DFT results

1. TaNbN2 (P-6): SevenNet-0 (machine-learned potential) volume 11.7 Å³ per atom
2. hexagonal TaCrSe2Te2 (P-6m2): rVV10 (remark: not the ground state) formation energy -0.36 eV per atom
3. C5Si7 (P3m1), at 3 GPa: PBEsol lattice constant a 3.109 Å, lattice constant c 16.51 Å, density 3.084 g/cm³, mean distance to the nearest neighbour 1.845 Å, shortest distance from Si to its first shell of neighbours 1.874 Å, longest distance from Si to its first shell of neighbours 1.916 Å
4. monoclinic ordered Mg0.5Zn0.5O (Cm), external pressure of 4 GPa: rigid-ion Morse (force field) volume 11.5 Å³ per atom
5. tetragonal RhBaSrO4 (I4mm), (001) biaxial strain, ε∥ = +2.4%, ε⊥ = 0: PBEsol (remark: doubtful) density of states within about 0.2 eV of the Fermi level 0.654 states/eV per atom, spin polarisation near the Fermi level -36.26 %, largest spin moment on one atom 0.520 μB
6. CoPt2NiSi4 (Pm), +1.5% biaxial strain in the (001) plane: r2SCAN density of states within about 0.2 eV of the Fermi level 0.285 states/eV per atom
7. TiGeO4 (Cmmm), on the lattice of SnGeO4: HSE06 theoretical smallest direct gap 2.147 eV
8. trigonal Sc5YN6 (P-3m1): PET-OMAD-S (machine-learned potential) shear modulus (Hill average) 156.2 GPa, Young's modulus (Hill average) 369.9 GPa, elastic constant C11 400.4 GPa, elastic constant C12 93.43 GPa, elastic constant C13 88.80 GPa, elastic constant C33 410.6 GPa
9. PtVGeSi (Pm), -1.5% biaxial strain in the (001) plane: LDA density of states within about 0.2 eV of the Fermi level 0.636 states/eV per atom
10. tetragonal SnC3 (P-4m2), -0.8% [001] uniaxial strain: PBE lattice constant a 2.989 Å, lattice constant c 4.628 Å, density 6.216 g/cm³, mean distance to the nearest neighbour 1.807 Å, shortest distance from Sn to its first shell of neighbours 2.111 Å, longest distance from Sn to its first shell of neighbours 2.111 Å
11. B2 LuAu (Pm-3m), +1% biaxial strain in the (001) plane: LAK density of states within about 0.2 eV of the Fermi level 0.465 states/eV per atom, mean Fermi velocity 7.857 10⁵ m/s, mean in-plane stress, positive in tension 1.036 GPa
12. cubic Li (lithium) (Im-3m), input structure in space group I-43d: PBEsol bulk modulus 14 GPa [lab value: bulk modulus 11.6 GPa (isothermal)]
13. Pt2NiCu9 (P4/mmm), +3.6% shear strain between [001] and [100]: PBEsol (remark: doubtful) density of states within about 0.4 eV of the Fermi level 0.482 states/eV per atom, shear stress 3.403 GPa
14. GaB4N3As2 (R3m): PBEsol density of states within about 0.2 eV of the Fermi level 0.053 states/eV per atom
15. SnMgS2, ultrathin sheet, +1% uniaxial strain along the shortest lattice vector: PBE theoretical band gap 1.50 eV
16. Y2GeSiO7 (Cm): SCAN theoretical band gap 4.89 eV